Calculated properties

SrRu2P2(001) (space group I4/mmm) | r²SCAN | surface energy σ 0.9 J/m²
Li4CuB4 (space group P-3m1) | r2SCAN+rVV10 | formation enthalpy -0.1 eV atom⁻¹
CaBe2Al2N4 (space group P4/m) | r²SCAN | formation enthalpy -1.4 eV atom⁻¹
Bi23MoSbAs7Te24 (space group Cm) | r2SCAN+rVV10 | formation enthalpy -0.1 eV atom⁻¹
MnGaGe (space group P4/nmm) | r²SCAN | maximum local magnetic moment 3.42 μ_B | μ_0M_s 0.00 T | spin polarization ratio at the Fermi energy (absolute value) 0.00 % | energetic preference for ferromagnetism over the lowest-lying alternative ordering -18 meV per magnetic atom [experiment: ordered moment 1.66 μB (Cu2Sb type, for Mn, M(I) site), saturation magnetisation 0.417 T (293 K)]
Be4ZrN4 (space group P2/c) | derived from a search for surface states (r2SCAN) (remark: may differ on a face or cut of like energy) | surface band gap as a percentage of the bulk gap at the semi-local level 100 %
CoNi2OsRh2IrPt3 (space group P4mm) | r²SCAN (remark: the magnetic order is undecided) | net magnetization 0.0 μ_B/atom
Li3TaO4 (space group I-43m) | r²SCAN | compression modulus 107 GPa
Si4B2O11 (space group P-1) | the RPA on parting layers (on PBEsol's orbitals, with r2SCAN+rVV10's spacing and relaxation) | RPA exfoliation energy 5.5 meV/Å^2
LuO(OH) (space group P2_1/m) | r²SCAN | volume 10 A^3/atom
Pd2Ta5Mo2N6 (space group P3m1) | r2SCAN+rVV10 | volume 12 A^3/atom
SnF3 (space group R-3) | r²SCAN | volume 17 A^3/atom
Ca2Nb2O7 (space group P2_1) | r²SCAN | calculated band gap 3.6 eV [experiment: Ca2Nb2O7 (phase not stated): band gap 4.3 eV (powder)]
Pd3Pb3Bi4 (space group I4/m), slab: large | r²SCAN (remark: +1.08 eV on another face) | ΔE(H*) − ΔE(CO*) computed with r2SCAN 1.38 eV
ordered MgIn0.2Ga1.2Al0.6Te4 (space group C2) | r²SCAN | formation enthalpy -0.6 eV atom⁻¹
PmCdF5 (space group P-1) | r2SCAN+rVV10 | modulus of rigidity (G) 47 GPa | E 124 GPa
CsHgCl3 (space group P3_2) | r²SCAN | high-frequency dielectric constant ε∞ (r2SCAN) 3.58
TiNbSnB3 (space group P-6m2) | r²SCAN | net magnetization 0.0 μ_B/atom
Zn2V3O8 (space group R-3m) | r2SCAN+U | compression modulus 162 GPa
YRh2Si (space group P6_3/mmc) | r²SCAN | volumetric mass density 8.10 g/cm³ | ΔE vs. competing phases 21 meV atom⁻¹ | cohesion energy 5.98 eV atom⁻¹ | electronic DOS g(EF) 0.34 per eV per atom
Y2Hf3N6 (space group C2/m) | HSE | calculated direct band gap 1.90 eV | calculated band gap with SOC 1.39 eV
TaMo4ReS12 (space group P-6), interstitial hydrogen atom (H_i) | a hydrogen-like model (on r2SCAN+rVV10's band mass) (remark: a hydrogen-like estimate) | defect donor level below the conduction band edge 0.05 eV | deepest defect energy level (above the VBM or below the CBM, whichever is closer) 0.05 eV
BiMgTaO6 (space group P-42_1m) | r²SCAN | modulus of rigidity (G) 82 GPa | E 210 GPa
NiPd2 (space group P-3m1) | r²SCAN | maximum local magnetic moment 1.16 μ_B | μ_0M_s 0.00 T | spin polarization ratio at the Fermi energy (absolute value) 0.00 % | energetic preference for ferromagnetism over the lowest-lying alternative ordering -19 meV per magnetic atom